When AgTeF₅ [Pnma] is calculated with r2SCAN+rVV10, the band gap pressure coefficient is -61.2 meV/GPa, the computed ∂Eg/∂(ln V) is 2.08 eV, the computed slope of the minimum direct gap vs. ln(V/V0) is 2.08 eV and the hydrostatic bulk modulus is 33.9 GPa.
We ran r2SCAN+rVV10 on C32H28N4NiO8 [P-1] and found that its band gap pressure coefficient is -76.0 meV/GPa, its computed ∂Eg/∂(ln V) is 0.95 eV, its computed slope of the minimum direct gap vs. ln(V/V0) is 0.82 eV and its hydrostatic bulk modulus is 12.4 GPa.
In the lab, BaBiO3 (C2/m) shows a bulk modulus of 157 GPa (high-pressure X-ray diffraction). When monoclinic barium bismuth oxide [C2/m] is calculated with r²SCAN, the band gap pressure coefficient is 1.9 meV/GPa, the computed ∂Eg/∂(ln V) is -0.22 eV, the computed slope of the minimum direct gap vs. ln(V/V0) is -1.30 eV and the hydrostatic bulk modulus is 118 GPa.
We ran r2SCAN+U on MnZn₃O₄ [I-42m] and found that its band gap pressure coefficient is 2.4 meV/GPa, its computed ∂Eg/∂(ln V) is -0.34 eV, its computed slope of the minimum direct gap vs. ln(V/V0) is -0.34 eV, its slope of ln(magnetic moment) vs. ln(volume) is 0.03 and its hydrostatic bulk modulus is 142 GPa.
When BaSrAl4O8 [Imm2] is calculated with r²SCAN, the band gap pressure coefficient is 64.6 meV/GPa, the computed ∂Eg/∂(ln V) is -5.83 eV, the computed slope of the minimum direct gap vs. ln(V/V0) is -5.07 eV and the hydrostatic bulk modulus is 90.2 GPa.
When V₄Cr₂O₁₃ [P2₁/c] is calculated with r2SCAN+U, the band gap pressure coefficient is -31.8 meV/GPa, the computed ∂Eg/∂(ln V) is 1.25 eV, the computed slope of the minimum direct gap vs. ln(V/V0) is 1.40 eV, the slope of ln(magnetic moment) vs. ln(volume) is 0.04 and the hydrostatic bulk modulus is 39.5 GPa.
When hexagonal BiRb₃ is calculated with r2SCAN+rVV10, the band gap pressure coefficient is 72.6 meV/GPa, the computed ∂Eg/∂(ln V) is -0.79 eV, the computed slope of the minimum direct gap vs. ln(V/V0) is -1.15 eV and the hydrostatic bulk modulus is 10.8 GPa.
When C₇H₆Br₂N₄Zn [P2₁/c] is calculated with r2SCAN+rVV10, the band gap pressure coefficient is 62.5 meV/GPa, the computed ∂Eg/∂(ln V) is -0.92 eV, the computed slope of the minimum direct gap vs. ln(V/V0) is -0.96 eV and the hydrostatic bulk modulus is 14.7 GPa.
When Mg₃N₂ (trimagnesium dinitride) [P6₃/mmc] is calculated with r²SCAN, the band gap pressure coefficient is 47.3 meV/GPa, the computed ∂Eg/∂(ln V) is -5.49 eV, the computed slope of the minimum direct gap vs. ln(V/V0) is -5.49 eV and the hydrostatic bulk modulus is 116 GPa.
We ran r2SCAN+rVV10 on C₁₃H₁₂S₂ [P2₁2₁2] and found that its band gap pressure coefficient is -99.8 meV/GPa, its computed ∂Eg/∂(ln V) is 1.15 eV, its computed slope of the minimum direct gap vs. ln(V/V0) is 0.95 eV and its hydrostatic bulk modulus is 11.5 GPa.
When Mn₃Mg₂O₈ [P6₃mc] is calculated with r2SCAN+U, the band gap pressure coefficient is 19.7 meV/GPa, the computed ∂Eg/∂(ln V) is -2.99 eV, the computed slope of the minimum direct gap vs. ln(V/V0) is -2.00 eV, the slope of ln(magnetic moment) vs. ln(volume) is 0.35 and the hydrostatic bulk modulus is 152 GPa.
When Ba(OH)Br (barium hydroxide bromide) [Pnma] is calculated with r²SCAN, the band gap pressure coefficient is 137 meV/GPa, the computed ∂Eg/∂(ln V) is -3.21 eV, the computed slope of the minimum direct gap vs. ln(V/V0) is -3.21 eV and the hydrostatic bulk modulus is 23.5 GPa.
We ran r2SCAN+U on WLaBa₂O₆ [C2/m] and found that its band gap pressure coefficient is -9.5 meV/GPa, its computed ∂Eg/∂(ln V) is 1.23 eV, its computed slope of the minimum direct gap vs. ln(V/V0) is 0.89 eV, its slope of ln(magnetic moment) vs. ln(volume) is 0.25 and its hydrostatic bulk modulus is 130 GPa.
We ran r²SCAN on Rb₂Mo₂O₇ (rubidium dimolybdate) [Ama2] and found that its band gap pressure coefficient is 35.4 meV/GPa, its computed ∂Eg/∂(ln V) is -0.99 eV, its computed slope of the minimum direct gap vs. ln(V/V0) is -0.91 eV and its hydrostatic bulk modulus is 28.0 GPa.
When Hf₃Ag₂OF₁₂ [R-3m] is calculated with r²SCAN, the band gap pressure coefficient is -51.4 meV/GPa, the computed ∂Eg/∂(ln V) is 3.89 eV, the computed slope of the minimum direct gap vs. ln(V/V0) is 3.70 eV and the hydrostatic bulk modulus is 75.6 GPa.
When spodiosite-type Ca₂PO₄Cl is calculated with r²SCAN, the band gap pressure coefficient is 33.9 meV/GPa, the computed ∂Eg/∂(ln V) is -2.41 eV, the computed slope of the minimum direct gap vs. ln(V/V0) is -2.86 eV and the hydrostatic bulk modulus is 71.1 GPa.
When LiGeBO₄ [I-4] is calculated with r²SCAN, the band gap pressure coefficient is 42.1 meV/GPa, the computed ∂Eg/∂(ln V) is -4.11 eV, the computed slope of the minimum direct gap vs. ln(V/V0) is -2.99 eV and the hydrostatic bulk modulus is 97.7 GPa.
We ran r²SCAN on GaMnLa₃S₇ [P6₃] and found that its band gap pressure coefficient is 0.0 meV/GPa, its computed ∂Eg/∂(ln V) is 0.00 eV, its computed slope of the minimum direct gap vs. ln(V/V0) is -0.25 eV, its slope of ln(magnetic moment) vs. ln(volume) is 0.17 and its hydrostatic bulk modulus is 58.8 GPa.
We ran r2SCAN+rVV10 on Ba₂P₇Br [P2₁/m] and found that its band gap pressure coefficient is -109 meV/GPa, its computed ∂Eg/∂(ln V) is 3.79 eV, its computed slope of the minimum direct gap vs. ln(V/V0) is 3.29 eV and its hydrostatic bulk modulus is 34.6 GPa.
When Rb₂SOF₄ [Cmcm] is calculated with r²SCAN, the band gap pressure coefficient is 35.0 meV/GPa, the computed ∂Eg/∂(ln V) is -0.90 eV, the computed slope of the minimum direct gap vs. ln(V/V0) is -0.83 eV and the hydrostatic bulk modulus is 25.7 GPa.
Experiment gives BaB2O4 (phase not stated) a bulk modulus of 60.6 GPa. When alpha-barium metaborate is calculated with r²SCAN, the band gap pressure coefficient is 89.1 meV/GPa, the computed ∂Eg/∂(ln V) is -3.36 eV, the computed slope of the minimum direct gap vs. ln(V/V0) is -3.13 eV and the hydrostatic bulk modulus is 37.7 GPa.
We ran r2SCAN+rVV10 on SeF4 [P212121] and found that its band gap pressure coefficient is 25.8 meV/GPa, its computed ∂Eg/∂(ln V) is -0.32 eV, its computed slope of the minimum direct gap vs. ln(V/V0) is -0.47 eV and its hydrostatic bulk modulus is 12.5 GPa.
We ran r²SCAN on NbRhO₄ [I4₁md] and found that its band gap pressure coefficient is 3.5 meV/GPa, its computed ∂Eg/∂(ln V) is -0.84 eV, its computed slope of the minimum direct gap vs. ln(V/V0) is -0.74 eV and its hydrostatic bulk modulus is 241 GPa.
When LaVF5 [C2/c] is calculated with r2SCAN+U, the band gap pressure coefficient is -5.4 meV/GPa, the computed ∂Eg/∂(ln V) is 0.43 eV, the computed slope of the minimum direct gap vs. ln(V/V0) is 0.37 eV, the slope of ln(magnetic moment) vs. ln(volume) is 0.02 and the hydrostatic bulk modulus is 80.3 GPa.
We ran r2SCAN+rVV10 on C₄H₈N₂O₂S [P-1] and found that its band gap pressure coefficient is -74.4 meV/GPa, its computed ∂Eg/∂(ln V) is 1.00 eV, its computed slope of the minimum direct gap vs. ln(V/V0) is 0.90 eV and its hydrostatic bulk modulus is 13.5 GPa.
When tetragonal dysprosium orthoniobate is calculated with r²SCAN (remark: 4f levels left out), the band gap pressure coefficient is 0.3 meV/GPa, the computed ∂Eg/∂(ln V) is -0.04 eV, the computed slope of the minimum direct gap vs. ln(V/V0) is -0.92 eV and the hydrostatic bulk modulus is 144 GPa.
We ran r²SCAN on WLa₆O₁₂ [R-3] and found that its band gap pressure coefficient is -12.9 meV/GPa, its computed ∂Eg/∂(ln V) is 1.70 eV, its computed slope of the minimum direct gap vs. ln(V/V0) is 1.26 eV and its hydrostatic bulk modulus is 132 GPa.
We ran r²SCAN on BiIn2SbO8 [Cmmm] and found that its band gap pressure coefficient is 43.8 meV/GPa, its computed ∂Eg/∂(ln V) is -7.26 eV, its computed slope of the minimum direct gap vs. ln(V/V0) is -7.26 eV and its hydrostatic bulk modulus is 166 GPa.
When Pr₂O₂Se (praseodymium oxyselenide) [P-3m1] is calculated with r²SCAN (remark: 4f levels left out), the band gap pressure coefficient is 16.5 meV/GPa, the computed ∂Eg/∂(ln V) is -1.73 eV, the computed slope of the minimum direct gap vs. ln(V/V0) is -3.32 eV and the hydrostatic bulk modulus is 105 GPa.
When Sn₂InBi₃Se₈ [C2/m] is calculated with r2SCAN+rVV10, the band gap pressure coefficient is -60.9 meV/GPa, the computed ∂Eg/∂(ln V) is 2.08 eV, the computed slope of the minimum direct gap vs. ln(V/V0) is 2.30 eV and the hydrostatic bulk modulus is 34.1 GPa.
We ran r2SCAN+U on MgCoCr4O8 [F-43m] and found that its band gap pressure coefficient is 1.7 meV/GPa, its computed ∂Eg/∂(ln V) is -0.33 eV, its computed slope of the minimum direct gap vs. ln(V/V0) is -0.31 eV, its slope of ln(magnetic moment) vs. ln(volume) is 0.21 and its hydrostatic bulk modulus is 192 GPa.
Experiment gives CeO2 (Fm-3m) a bulk modulus of 230 GPa (fluorite). When ceria (CeO2) [Fm-3m] is calculated with r²SCAN, the band gap pressure coefficient is 17.4 meV/GPa, the computed ∂Eg/∂(ln V) is -3.34 eV, the computed slope of the minimum direct gap vs. ln(V/V0) is -3.54 eV and the hydrostatic bulk modulus is 192 GPa.